DFT results

compound  space group  case  functional  remark  ion-clamped dielectric constant (Eg increased to the HSE06 value)  static permittivity εs (HSE06-corrected band gap)
BaMg2Sb2  P-3m1, trigonal  carriers: electrons  PBEsol, with the gap widened to HSE06's  -  9.6  16.7
CuCdZnAlTe4  I-4, tetragonal  -  PBEsol, with the gap widened to HSE06's  -  7.9  10.3
CdBeS2  I-42d, tetragonal  carriers: holes  PBEsol, with the gap widened to HSE06's  -  5.2  8.7
GeSi4O2S4  I-4m2, tetragonal  carriers: both  PBEsol, with the gap widened to HSE06's  -  4.1  5.8
2H-silver gallate  -  carriers: holes  PBEsol, with the gap widened to HSE06's  -  5.4  10.5
SmBi3O6  R3, rhombohedral  -  PBEsol, with the gap widened to HSE06's  4f levels left out  5.5  29.5
PtGeS  P213, cubic  carriers: both  PBEsol, with the gap widened to HSE06's  -  16.2  22.1
zinc blende Ge0.5Si0.5  -  -  PBEsol, with the gap widened to HSE06's  -  13.2  13.2
TlTbTe2  R-3m, rhombohedral  -  PBEsol, with the gap widened to HSE06's  4f levels left out  9.3  23.7
ordered In0.5Al1.5O3  R3, rhombohedral  carriers: electrons  PBEsol, with the gap widened to HSE06's  -  3.3  11.1
zinc-blende GaP  F-43m  -  PBEsol, with the gap widened to HSE06's  -  9.4  11.5
TmOsH5  Cmcm, orthorhombic  -  PBEsol, with the gap widened to HSE06's  4f levels left out  7.3  23.3